First-principles data

[ωB97M-V/SMD//B3LYP-D4] the aqueous cleavage of the Ga-O bond of Ga(OH)2(H2O)-OGa(OH)2(H2O) (a cluster model of Ga2O3) by HF, 3 further explicit waters, etchant at 1 mol/L, a path on which the metal first binds the new group (remark: this method missed its lab check; includes the metal's uptake of water; the metal may hold too few waters; forms with a further bridge, which can be much lower, were left out): electronic energy of the pre-reaction complex with respect to the separated reactants = -77.9 kJ/mol, electronic energy of the first transition state (Ga-F bond formation) relative to the separated reactants = -56.9 kJ/mol, electronic energy of the intermediate (bond intact, new non-water ligand on the metal) relative to separated reactants = -102.1 kJ/mol, second-step (Ga–O bond scission) transition-state electronic energy relative to the reactants at infinite separation = -71.8 kJ/mol, relative electronic energy of the product complex (separated reactants set to zero) = -91.4 kJ/mol